Calculated properties

crystal, case, method, remark, result
O diffusion along the Cu Σ5(001) twist GB (fcc), -, DFT (r2SCAN), this method missed its lab check, energy barrier for interstitial oxygen migration parallel to [310] 0.25 eV; energy barrier for interstitial oxygen migration parallel to [-130] 0.24 eV
SiHCl3* → SiCl3* + H* on Si-terminated C54-TiSi2(111) with preadsorbed CH3CH(CH3)O at 4.4 nm⁻², surface cell area 1.36 nm², harmonic transition-state theory on rev-vdW-DF2, "this method missed its lab check on clean surfaces' barriers; the surface itself rearranges; the layer rearranges into a lower form than its reference; the layer has a lower arrangement that the search missed; the barrier may be too high, as the path starts above the reactants' lowest state; counts from the reactant's rearranged layer; the top may be too high, as its layer is in a higher form than the reactant's; the search may have missed a lower arrangement of the layer; the barrier may be too low, as DFT didn't follow the whole path; may be too fast, as any rise to the separated fragments isn't counted", log10 of the forward rate constant in s⁻¹ at 200 °C -4.0; log10 of the forward rate constant in s⁻¹ at 300 °C -1.0; log10 of the forward rate constant in s⁻¹ at 400 °C 1.0
glassy HfSiO4, "reaction Si-O + H2S → Si-SH + H-O of one molecule with one Si-O bond, in the product, for one typical 1.65 Å Si–O bond, with the attacked Si bonded to 4 O and the leaving O to 1 Si and 2 Hf at 95° and 127° to the bond", r²SCAN+rVV10, a learned potential made the glass; other bonds change too; the molecule splits at another bond first, atoms-in-molecules (AIM) charge on the Si undergoing attack 3.13 e; Bader charge q(O) of the leaving atom -1.32 e; q_Bader(S of the molecule) -0.78 e; q_Bader(transferred H) 0.61 e
4H-SiC (P63mc) doped with sulfur to 1.3×10²¹ cm⁻³ (2.78% of the silicon sites), "periodic array of neutral dopants, site beside 4 C (hexagonal), at the undoped r2SCAN lattice, third-lowest competing form, moved to the site beside 4 C (quasi-cubic), site symmetry 3m", DFT (r2SCAN), not checked against measurements, energy relative to the preferred form with site symmetry m 0.51 eV; mean nearest-neighbour distance of sulfur 1.981 Å; shortest bond length around S 1.882 Å; longest bond length around S 2.014 Å; S off-center displacement 0.01 Å